Simulation summary

crystal & space group & functional & result \\
\hline
(001) tetragonal AgCuHgSiS$_{4}$ surface & I-4 & r2SCAN+rVV10 & surface energy 0.48 J/m² \\
trigonal MgBe$_{2}$P$_{2}$ & P-3m1 & r²SCAN & density 2.43 g/cm³; energy above competing phases -81 meV/atom; cohesive energy 3.79 eV/atom \\